Computed values

Ca₃Ag₂K₂Br₁₀ (space group C2/m); DFT (r2SCAN); ρ_calc 3.87 g/cm³; energy relative to competing phases 16 meV atom⁻¹; cohesive energy 3.39 eV per atom
NiCs₂F₆ (space group Fm-3m); r2SCAN+U; ρ_calc 4.14 g/cm³; energy relative to competing phases -108 meV atom⁻¹
Rb5TeCl3 (space group P4/nmm); r2SCAN+rVV10; ρ_calc 3.36 g/cm³; cohesive energy 3.07 eV per atom
NaYTa2N4 (space group P2/m); DFT-PBE; ρ_calc 9.22 g/cm³; energy relative to competing phases 20 meV atom⁻¹; cohesive energy 6.48 eV per atom; D(EF) 0.26 per eV per atom
jadeite (AlNaSi₂O₆) (space group C2/c); DFT (r2SCAN); ρ_calc 3.34 g/cm³; energy relative to competing phases -6 meV atom⁻¹; cohesive energy 6.11 eV per atom [measured: density 3.34 g/cm³ (jadeite, specific gravity)]
TlCo₂P₂ (space group I4/mmm); DFT (r2SCAN); ρ_calc 7.26 g/cm³; energy relative to competing phases 117 meV atom⁻¹; cohesive energy 3.95 eV per atom; D(EF) 0.46 per eV per atom
Pt₂LuSi₂ (space group Fmmm); DFT (r2SCAN); ρ_calc 12.23 g/cm³; energy relative to competing phases 44 meV atom⁻¹; cohesive energy 6.03 eV per atom; D(EF) 0.35 per eV per atom
ZnThPN (space group R-3m); DFT (r2SCAN); ρ_calc 7.80 g/cm³; cohesive energy 5.25 eV per atom